* pyrite-type PtSb2 (Pa-3), -1.5% biaxial strain in the (001) plane: SevenNet-0 (machine-learned potential) E_strain 3.702 meV/atom, avg. in-plane stress (+ = tension) -1.679 GPa
* tetragonal Cu2CaGeTe4 (No. 121), ε_biax = -2.4% in the (100) plane, all other strains zero: DFT (r2SCAN) E_strain 10.51 meV/atom, avg. in-plane stress (+ = tension) -2.420 GPa
* tetragonal Li5PS (No. 123), +1.6% axial strain in the [001] direction: r²SCAN+D3(BJ)-ATM E_strain 0.710 meV/atom, uniaxial stress (tension positive) 1.034 GPa
* monoclinic CsKAg2ZrS4 (No. 3), ε_biax = +2.4% in the (010) plane, all other strains zero: r²SCAN+D3(BJ)-ATM E_strain 5.909 meV/atom, avg. in-plane stress (+ = tension) 1.333 GPa
* trigonal scandium indium aluminum nitride (ScInAlN3) (No. 156), -2.25% axial strain in the [1-100] direction: TPSS E_strain 6.118 meV/atom, uniaxial stress (tension positive) -7.788 GPa
* Zn4SSe2Te (Pmm2), +3.6% shear strain between [100] and [010]: DFT (r2SCAN) E_strain 1.797 meV/atom, shear stress σ_s 0.688 GPa
* Zn3Se2Te (Imm2), +1.5% biaxial strain in the (001) plane: DFT-PBEsol E_strain 2.422 meV/atom, avg. in-plane stress (+ = tension) 1.057 GPa
* trigonal Ga2AlBSb4 (No. 156), (0001)-plane biaxial strain: +1%: MACE-MPA-0 (machine-learned potential) E_strain 1.849 meV/atom, avg. in-plane stress (+ = tension) 1.092 GPa
* monoclinic PoTeSe4 (No. 10), shear strain of +5.4% between the [100] and [010] directions: rVV10 E_strain 6.301 meV/atom, shear stress σ_s 1.269 GPa
* rock-salt CdS, +4.5% axial strain in the [001] direction: mBEEF E_strain 8.380 meV/atom, uniaxial stress (tension positive) 2.949 GPa
* Li2AlGaI8 (C2), -0.75% uniaxial strain along [001]: DFT (r2SCAN) E_strain 0.042 meV/atom, uniaxial stress (tension positive) -0.045 GPa
* rhombohedral SrAlInSnO6 (No. 146), ε_biax = +2% in the (11-20) plane, all other strains zero: PET-OMat-S (machine-learned potential) E_strain 7.530 meV/atom, avg. in-plane stress (+ = tension) 3.880 GPa
* cadmoselite (CdSe), ε_biax = -1.5% in the (11-20) plane, all other strains zero: PET-OMat-S (machine-learned potential) E_strain 4.463 meV/atom, avg. in-plane stress (+ = tension) -1.638 GPa
* 15R-SiC (R3m), +1.6% biaxial strain in the (11-20) plane, other dimensions held: DFT-PBEsol E_strain 9.280 meV/atom, avg. in-plane stress (+ = tension) 8.716 GPa
* monoclinic AlGa2P2Sb (No. 8), (100)-plane biaxial strain: -2%: DFT-PBEsol E_strain 8.930 meV/atom, avg. in-plane stress (+ = tension) -3.179 GPa
* rhombohedral Ga2Al5P4Sb3 (No. 160), (11-20)-plane biaxial strain: +3%: DFT (r2SCAN) E_strain 19.67 meV/atom, avg. in-plane stress (+ = tension) 4.168 GPa